Simulation summary

formula	case	functional	remark	Δ_rG(25 °C) [kJ/mol]
aqueous reaction H7FO12Si8 (SMILES F[Si]12O[SiH]3O[SiH]4O[SiH]5O[SiH](O3)O[SiH](O[SiH](O5)O[SiH](O4)O1)O2) + H2O → H9FO13Si8 (SMILES O[SiH]1O[SiH]2O[SiH]3O[SiH](O1)O[SiH]1O[SiH](O3)O[SiH](O2)O[Si](O)(F)O1)	1 M undissociated species in pure water, implicit solvent only	LC-ωPBE-D3(BJ)/SMD//B3LYP-D4	checked against only a few measurements	21.7
aqueous reaction H2O2 + H16O2Si10 (SMILES O[Si]1(O)[SiH]2[SiH2][SiH]3[SiH2][SiH]([SiH2]2)[SiH2][SiH]1[SiH2]3) → H2O + H16O3Si10 (SMILES O[Si]1(O)O[SiH]2[SiH2][SiH]3[SiH2][SiH]([SiH2]2)[SiH2][SiH]1[SiH2]3)	1 M undissociated species in pure water, implicit solvent only	r2SCAN-D4/SMD//B3LYP-D4	checked against only a few measurements	-507.7
aqueous reaction HOOCCOOH + Zn(OH)(OGa(OH)2(H2O))(H2O)2 → Zn(OH)(OC(O)(C(O)(OH)))(H2O)2 + Ga(OH)3(H2O)	1 M undissociated species in pure water, implicit solvent only	ωB97M-V/C-PCM//B3LYP-D4	checked against only a few measurements	27.7
aqueous reaction H2O + H16OSi10 (SMILES O[SiH]1[SiH]2[SiH2][SiH]3[SiH2][SiH]([SiH2]2)[SiH2][SiH]1[SiH2]3) → H18O2Si10 (SMILES O[SiH](O)[SiH]1[SiH2][SiH]2[SiH2][SiH2][SiH2][SiH]([SiH2]2)[SiH2]1)	1 M undissociated species in pure water, implicit solvent only	PBE0-D3(BJ)/SMD//B3LYP-D4	checked against only a few measurements	-39.6
formation of HBr and Si(OH)(SiH₃)₃ from H₂O and SiBr(SiH₃)₃ in aqueous solution	1 M undissociated species in pure water, implicit solvent only	LC-ωPBE-D3(BJ)/SMD//B3LYP-D4	checked against only a few measurements	29.1
formation of H₂O and SiF(OH)₃ from H₂O₂ and SiHF(OH)₂ in aqueous solution	1 M undissociated species in pure water, implicit solvent only	LC-ωPBE-D3(BJ)/SMD//B3LYP-D4	checked against only a few measurements	-444.8
the aqueous reaction NH3 + Ge(OH)3(OSiH3) → SiH3(OH) + Ge(OH)3(NH2)	undissociated molecules at 1 mol/L in pure water, no explicit solvent	ωB97M-V/C-PCM//B3LYP-D4	checked against only a few measurements	28.3
HCl + Ga(OH)₂(OGaF(OH)(H₂O))(H₂O) → GaFCl(OH)(H₂O) + Ga(OH)₃(H₂O) in aqueous solution	1 M undissociated species in pure water, implicit solvent only	DLPNO-CCSD(T)/CBS//B3LYP-D4 plus ωB97M-V/SMD solvation	checked against only a few measurements	-28.9
the aqueous reaction Si(OH)2(OSiH3)(CH2CH3) + HF → SiF(OH)2(CH2CH3) + SiH3(OH)	undissociated molecules at 1 mol/L in pure water, no explicit solvent	LC-ωPBE-D3(BJ)/SMD//B3LYP-D4	checked against only a few measurements; the continuum hydrates HF too weakly	-28.8
formation of HCl and SiHF(SiH₃)₂ from HF and SiHCl(SiH₃)₂ in aqueous solution	1 M undissociated species in pure water, implicit solvent only	ωB97M-V/C-PCM//B3LYP-D4	checked against only a few measurements	-18.8
aqueous reaction H3PO4 + Si(OSiH3)3(OP(O)(OH)2) → Si(OSiH3)2(OP(O)(OH)2)2 + SiH3(OH)	1 M undissociated species in pure water, implicit solvent only	ωB97M-V/C-PCM//B3LYP-D4	checked against only a few measurements	-11.6
formation of SiH₂F(GeH₃) and GeH₄ from HF and SiH₂(GeH₃)₂ in aqueous solution	1 M undissociated species in pure water, implicit solvent only	ωB97M-V/C-PCM//B3LYP-D4	checked against only a few measurements	-91.9